| crystal | symmetry | system | method | remark | result |
|---|---|---|---|---|---|
| 2×1-reconstructed Si$_{0.5}$Ge$_{0.5}$(100) surface, one Cl per dimer atom | - | etch step (*Si)SiCl3 + Cl(g) → *Si• + SiCl4(g) (Cl• breaking the last Si-Si back bond; once the site has reacted with 2 Cl2), at a site where one Si atom starts bonded to Cl at 2.05, Cl at 2.06, Cl at 2.06, Si at 2.46 Å, 1.22 nm² cell | r2SCAN+rVV10 | this method missed its lab check on barriers; includes the strain of a crowded layer; one random arrangement of the alloy; semilocal DFT tends to lower or remove radicals' barriers | activation barrier (from the adsorbed state) 0.40 eV; reverse barrier (from the adsorbed products) 4.31 eV |
| monoclinic HfO$_{2}$ | - | Ba-W pair (Ba$_\text{Hf}$–W$_\text{Hf}$), charge -1, spin 1/2, about C1 symmetry, nucleus: Hf with 7 O at 2.06 to 2.23 Å, 3.85 Å from the atom with the most spin | DD-PBE0 on HSE06 geometries | - | net spin on the atom (in its Voronoi cell) 0.008 electrons |
| elementary step CCHCHC* + * → CHCHC* + C* on Pt(111) | - | - | harmonic transition-state theory on rev-vdW-DF2 | this method missed its lab check on barriers | log10 of the forward rate constant in s⁻¹ (200 °C) -5.7; log10 of the forward rate constant in s⁻¹ (300 °C) -2.4; log10 of the forward rate constant in s⁻¹ (400 °C) 0.0; log10 of the backward rate constant in s⁻¹ (300 °C, per site at unit coverages) 1.4 |
| amorphous Si$_{36}$F$_{8}$O$_{68}$ representing fluorosilicate glass (SiOF) with 7 at.% F | - | reaction Si-O + H2S → Si-SH + H-O of one molecule with one Si-O bond, at one 1.62 Å bond picked for a low transition state, with the attacked Si bonded to 1 F and 3 O, and the leaving O to 2 Si at an angle of 122° to the bond, with the molecule beside it, before it reacts | r2SCAN+rVV10 | the glass is a bond-switching model | Bader charge of the attacked Si 3.27 e; Bader charge of the leaving O -1.62 e; Bader charge of the molecule's S 0.08 e; Bader charge of the transferred H 0.00 e |
| polar Pca2_1 Hf$_{0.5}$Zr$_{0.5}$O$_{2}$(111) slab between the (0001) faces of two ruthenium electrodes shorted together | - | 6 cation planes thick, ordered alloy, hcp Ru strained to fit the film, abrupt single-domain model, polarization counted from cubic fluorite, with Al in place of the metal of the electrode's first plane at its top interface, polarized toward the top interface | PBEsol with a finer k-mesh on r2SCAN+rVV10 geometries | the same calculation in HSE06 missed its lab check | electron barrier (interface that the polarization points away from) 1.46 eV; electron barrier (interface that the polarization points toward) 1.15 eV; hole barrier (interface that the polarization points away from) 2.54 eV; hole barrier (interface that the polarization points toward) 2.85 eV |
| C | Fd-3m | Bi on C's site, neutral, 1 unpaired electron, 1e20 defects/cm³ | PBEsol (partly with r2SCAN force constants) + T-matrix and Boltzmann transport | the same calculation in r2SCAN missed its lab check; leaves out scattering by the defect's spin or reorientation; from a small supercell, whose images affect the defect strongly | lattice thermal conductivity at 200 K 385 W/(m K); lattice thermal conductivity at 400 K 381 W/(m K); lattice thermal conductivity at 600 K 359 W/(m K) |
| thermal ALD of Mo on Mo(110) from MoCl5, then NH3, then H2 | - | doses: 10 Pa for 2 s then 100 Pa for 10 s then 100 Pa for 10 s, with 5 s purges | a mean-field microkinetic model on RPBE//rev-vdW-DF2 (worse than guessing on published processes) | this model missed its lab check; no growth of Mo; that may be false, as this functional puts deposition too far uphill | net Mo growth per cycle (300 °C) 0.015 atoms/nm²; net Mo growth per cycle (400 °C) 0.083 atoms/nm² |
| gaseous Co(C7H9N)2(hfac)2 (C7H9N has SMILES CCc1ccncc1) | - | from the crystal with space group P21/c, 2 formula units per primitive cell, an ordered model of a disordered crystal | r2SCAN on an unrelaxed geometry taken from a crystal | - | energy of the S = 1/2 state relative to the S = 3/2 state 43 kJ/mol; energy of the S = 5/2 state relative to the S = 3/2 state 219 kJ/mol |
| GaAs | - | Ga-N pair (Ga$_\text{As}$–N$_\text{As}$), charge 0, spin 1, about Cs symmetry, nucleus: Ga with 4 Ga at 2.44 to 2.59 Å, part of the defect and with the most spin | HSE06 | the ground state is unsure; the isotropic part lacks core polarization | isotropic ⁶⁹Ga hyperfine coupling a -86.1 MHz; axial ⁶⁹Ga hyperfine coupling b (A∥ = a + 2b) -41.2 MHz |
| AlN | - | C-Si pair (C$_\text{N}$–Si$_\text{Al}$), charge +1, spin 1/2, about Cs symmetry, nucleus: N with 4 Al at 1.87 to 1.93 Å, 3.07 Å from the atom with the most spin | DD-PBE0 on HSE06 geometries | - | isotropic ¹⁴N hyperfine coupling a 6.61 MHz; axial ¹⁴N hyperfine coupling b (A∥ = a + 2b) 3.62 MHz; quadrupole coupling eQVzz/h of ¹⁴N 0.52 MHz; net spin on the atom (in its Voronoi cell) 0.066 electrons |
| an extra Mn atom in fluorosilicate glass (SiOF) with 7% F | - | charge 0, mean over cells | PBEsol on r2SCAN geometries | not checked against measurements; the glass is a bond-switching model; charge or spin leaves the guest in some cells | barrier to migrate 10 Å from its lowest site 2.00 eV |
| ZrSiO4 | I41/amd | F on O's site next to P on Si's site, charge +1, spin 1/2, about Cs symmetry, nucleus: Zr with 7 O at 2.11 to 2.27 Å and 1 F at 2.23 Å, 3.53 Å from the atom with the most spin | HSE06 | this charge is never the stable one; the isotropic part lacks core polarization | axial ⁹¹Zr hyperfine coupling b (A∥ = a + 2b) -1.94 MHz |
| diamond cubic Si | Fd-3m | Co on Si's site, charge +1 | PBEsol (partly with r2SCAN force constants) + T-matrix | not checked against measurements; from a small supercell, whose images affect the defect strongly; sensitive to a small gap between the defect's levels | lowest resonant phonon-scattering frequency (sharp or broad, from the scattering phase shifts) 2.9 THz |
| m-ZrO$_{2}$ | - | Al-Cl pair (Al$_\text{Zr}$–Cl$_\text{O}$), charge -1, spin 1/2, on the O site with 3 Zr at a mean 2.09 Å, about C1 symmetry, nucleus: Zr with 6 O at 2.11 to 2.29 Å and 1 Cl at 2.52 Å, with the most spin | PBEsol on HSE06 geometries | hardly checked against measurements for such a metal; the orbital term is left out, and may be large; the isotropic part lacks core polarization | axial ⁹¹Zr hyperfine coupling b (A∥ = a + 2b) -9.06 MHz |
| MoP | P$\bar{6}$m2 | WC-type structure, in shear on (0001) along [2-1-10], other stresses relaxed | RPBE | - | true shear stress (at 21% shear strain) 23.9 GPa |
| interstitial C near the interface between nitrided SiO$_{2}$ and the polar faces of 4H-SiC | - | 0.6 Å into the amorphous SiO2 from interface 2, the C face, (000-1), of 4H-SiC against nitrided SiO2, bonded to 1 C + 3 Si at charge +2, bonded to 1 C + 2 Si at charge -4 | HSE06 | one site in one model; a metastable level; includes a wider rearrangement of the stack; its depth differs with its charge; this method missed its lab check | transition level above valence band of 4H-SiC (+1/0) 0.13 eV; transition level below conduction band of 4H-SiC (+1/0) 3.01 eV; transition level above valence band of amorphous SiO2 (+1/0) 2.40 eV; transition level below conduction band of amorphous SiO2 (+1/0) 5.07 eV |
| gaseous Pd(OH)(Me-amd)⁻ | - | anion of: (N,N'-dimethylacetamidinato)(hydroxo)palladium | ωB97M-V//ωB97X-D3(BJ) | - | ground-state spin multiplicity 2 |
| an extra Ru atom in porous organosilicate glass (SiCOH) with two methyl groups to three Si | - | charge 0, mean over cells | r2SCAN | not checked against measurements; the glass is a bond-switching model; an electronic state is unsure; a saddle is unconfirmed; a lower path may be missing | barrier to migrate 10 Å from its lowest site 2.26 eV |
| amorphous In-Ga-Zn-O (In:Ga:Zn = 5:1:6) | - | O atom (bonded to 1 In, 1 Ga and 2 Zn; 3.42 Å from the defect) at an O vacancy holding one H (charge +1; as H on metal; the missing O was bonded to 4 Zn; nearest metals Zn at 1.9 Å, Zn at 1.9 Å, Zn at 1.9 Å, Zn at 2.2 Å and Ga at 3.4 Å) | LAK on r2SCAN geometries | such values missed their lab check; a learned potential made the glass | quadrupole coupling C_Q of ¹⁷O -1.34 MHz |
| Nb$_{4}$N$_{3}$ | I4/mmm | Y diffusing by the vacancy mechanism, on Nb's site, paired with a vacancy of Nb, rich limits set by the pure elements or spontaneous vacancies, ignoring other compounds | PBEsol on r2SCAN geometries | the same calculation in r2SCAN missed its lab check; diffusion in real samples may be far faster | activation energy of diffusion with equilibrium vacancies (Nb-rich) 6.06 eV; activation energy of diffusion with equilibrium vacancies (N-rich) 4.02 eV |
| amorphous In-Ga-Zn-O (In:Ga:Zn = 3:2:1) | - | O atom (neighbours Ga at 1.85 Å (which has 4 O), In at 2.21 Å (6 O), In at 2.21 Å (6 O), Ga at 2.22 Å (5 O)), defect-free, quenched sample 4, 1 eV broadening, energy scale calibrated to ZnO's measured peak | r2SCAN with half a core hole | such values missed their lab check; a learned potential made the glass | onset of the O K-edge absorption (where the cross-section reaches 0.25 Mb) 531.72 eV; centroid of the O K-edge absorption (over 528 to 548 eV) 538.92 eV; peak energy of the O K-edge absorption (1st of 3 peaks) 534.9 eV; peak energy of the O K-edge absorption (2nd of 3 peaks) 538.2 eV; peak energy of the O K-edge absorption (3rd of 3 peaks) 543.5 eV |
| gas-phase silylation Ni(tmeda)Cl2 + SiH4 → Ni(tmeda)(SiH3)Cl + HCl | - | tmeda: tetramethylethylenediamine | transition-state theory with Eckart tunneling on r2SCAN-D4//ωB97X-D3(BJ) | not checked against measurements; needs a change of spin, so may be far slower | log10 of the rate constant in cm³ molecule⁻¹ s⁻¹ (100 °C, triplet path, high-pressure limit) -31.7; log10 of the rate constant in cm³ molecule⁻¹ s⁻¹ (200 °C, triplet path, high-pressure limit) -27.8; log10 of the rate constant in cm³ molecule⁻¹ s⁻¹ (300 °C, triplet path, high-pressure limit) -25.3; log10 of the rate constant in cm³ molecule⁻¹ s⁻¹ (400 °C, triplet path, high-pressure limit) -23.4 |
| Ru single adatom on one-layer WSe$_{2}$, 3% biaxial stretch | - | - | PBEsol | the same calculation in r2SCAN+rVV10 missed its lab check on barriers | hopping diffusion barrier in the easiest direction 1.164 eV |
| Ti$_{5}$Si$_{3}$ | P6$_{3}$/mcm | Ir diffusing by the vacancy mechanism, on Ti's site, paired with a vacancy of Ti | PBEsol on r2SCAN geometries | not checked against measurements | solute-vacancy binding energy (positive if they attract) 0.36 eV |